DFT results

c-Si, vanadium interstitial, charge +2, spin 3/2, about Td symmetry, nucleus: V with 10 Si at 2.47 to 2.76 Å, part of the defect and with the most spin
functional: r2SCAN on HSE06 geometries
remark: transition-metal guests' couplings missed their lab check; the orbital term is left out, and may be large
isotropic part of the ⁵¹V A tensor: -11.2 MHz
axial anisotropy (A∥ − A_iso)/2 of the ⁵¹V hyperfine tensor: 0.00 MHz

the second transition state in the aqueous cleavage of the Si-O bond of SiF3-OSiH3 (a cluster model of SiO2) by HCl, 3 further explicit waters, etchant at 1 mol/L, its parts already together, associative path; at this point: H transfer
functional: B3LYP-D4/C-PCM
Si–O distance to the leaving group: 1.698 Å
magnitude of the imaginary frequency ν‡: 91 cm⁻¹

HfZrO4 [Pc], Al on Hf's site next to interstitial H, polar orthorhombic phase, Hf and Zr in alternate (001) planes, charge -2, atom: Al with 6 O at 1.89 to 2.11 Å, part of the defect
functional: r2SCAN ΔSCF
remark: such values missed their lab check, which had only other elements
Al 2p core-level binding energy shift relative to substitutional Al on the Hf site in charge state -1: -0.16 eV
initial-state component of the Al 2p XPS chemical shift, referenced to aluminum substituting for hafnium in the -1 charge state: -0.16 eV
final-state contribution to the Al 2p core-level shift relative to Al on the Hf site in charge state -1: 0.00 eV

the gas-phase dissociative ionization e⁻ + InH(OH)2 → In(OH)2⁺ + H + 2 e⁻
functional: CCSD(T)//ωB97X-D3(BJ)
remark: not checked against measurements
thermodynamic threshold energy at 0 K: 10.64 eV

low-density a-InGaZnO4 (ρ = 5.53 g/cm³), O atom (neighbours Ga at 1.82 Å (which has 4 O), Zn at 1.99 Å (4 O), In at 2.10 Å (5 O)), sample 2, generated by quenching, no defect introduced, smeared by 1 eV, energy axis anchored to the peak position measured for ZnO
functional: r2SCAN with half a core hole
remark: not checked against measurements; a learned potential made the glass
O K-edge absorption intensity at the top of peak 1 of 4 (as a cross section): 1.03 Mb
O K-edge XAS peak cross-section (peak 2 of 4): 0.93 Mb
σ_peak (O K-edge XAS, peak 3 of 4): 0.96 Mb
σ_abs at the 4th of 4 O K-edge maxima: 0.52 Mb

Cu(100) + 7.9 N/nm² (adsorbed on the bare surface), removal of one surface atom as Cu(g), cell area 1.01 nm²
functional: RPBE//r2SCAN+rVV10
remark: not checked against measurements; an upper bound
removal energy at the easiest site found, with any ligands taken from the surface: 3.24 eV

gaseous H3PO4⁺, doublet, cation of: phosphoric acid
functional: ωB97X-D3(BJ)
zero-point vibrational energy: 1.299 eV
smallest harmonic wavenumber: 187 cm⁻¹
highest normal-mode frequency (harmonic): 3788 cm⁻¹

an isolated pair of neutral Na atoms, lowest electronic state found, relative to the separate atoms
functional: scalar-relativistic CCSD(T)
remark: not checked against measurements
interatomic potential energy U(r) at r = 1.4 Å: 5.620 eV
interatomic potential energy U(r) at r = 1.5 Å: 3.801 eV
interatomic potential energy U(r) at r = 1.6 Å: 2.615 eV
interatomic potential energy U(r) at r = 1.8 Å: 1.232 eV
interatomic potential energy U(r) at r = 2 Å: 0.460 eV
interatomic potential energy U(r) at r = 2.2 Å: -0.036 eV

solid Hf(C9H13)(C5H5)Cl2 (C9H13 has SMILES CCCCc1ccc[cH-]1), molecular crystal, space group Pna21, 4 formula units per primitive cell, hypothetical packing copied from the Zr analogue
functional: r2SCAN+rVV10//rev-vdW-DF2
remark: the same calculation in rev-vdW-DF2 missed its lab check on differences between like compounds
sublimation energy at 0 K without ZPE: 131.7 kJ/mol
enthalpy of sublimation at 298 K, estimated as the static sublimation energy minus 2RT: 126.8 kJ/mol

amorphous HfO2 with no terminating surface groups, aniline adsorbed, supercell area of 1.19 nm²
functional: optB88-vdW//r2SCAN+rVV10
remark: not checked against measurements; one patch of a glass that a learned potential made
molecular adsorption energy (negative if bound): -2.08 eV

amorphous InZnO_x (In/Zn = 5/1), In atom (bonded to 4 O at 2.07 to 2.13 Å), melt-quench model no. 2, without defects
functional: DFT-r2SCAN
remark: such values missed their lab check, which had only other elements; a learned potential made the glass
C_Q(¹¹⁵In): 134 MHz
ηQ: 0.15

zinc-blende GaAs [F-43m], vacancy of Ga next to interstitial H, charge 0, spin 1, about Cs symmetry, nucleus: As with 4 Ga at 2.45 to 2.47 Å, 4.06 Å from the atom with the most spin, mean of 2 alike
functional: DFT-HSE06
remark: the ground state is unsure; the isotropic part lacks core polarization; in a test radical the isotropic part was over 25% off the all-electron value
isotropic part of the ⁷⁵As hyperfine interaction: 8.00 MHz
b(⁷⁵As) (anisotropic hf term, A∥ = a + 2b): 9.45 MHz